DFT results

| formula | symmetry | method | remark | magnetic moment per atom [μB per atom] | experiment |
|---|---|---|---|---|---|
| GeSi5N8 | P-1 | r2SCAN | - | 0.00 | - |
| CsHf6Te2 | Cmce, #64 | r²SCAN+rVV10 | the magnetic order is undecided | 0.04 | - |
| VCoSb | Pmm2, #25 | r2SCAN | - | 0.33 | VCoSb (C1b, F-43m): saturation moment per atom = 0.06 μB (annealed at 850 C, weak itinerant ferromagnet, static magnetization) |
| W2O5 | C2/c, #15 | r²SCAN+U | - | 0.00 | - |
| CuNO3 | R-3c | r²SCAN+U+rVV10 | - | 0.00 | - |
| PbSe | Cmcm, #63 | rev-vdW-DF2 | - | 0.00 | - |
| NiNb7S16 | P2_1/m, #11 | r²SCAN+rVV10 | - | 0.00 | - |
| HfSnO4 | P21212 | r2SCAN | - | 0.00 | - |
| La2Bi4Al3Ir3O18 | P-3, #147 | r2SCAN | - | 0.00 | - |
| Na3SeF | P4/mbm | r2SCAN | - | 0.00 | - |
| PtTe2 | P-3m1 | r²SCAN+rVV10 | - | 0.00 | - |
| Ga3Ge2As3 | I2_13, #199 | r²SCAN+rVV10 | - | 0.00 | - |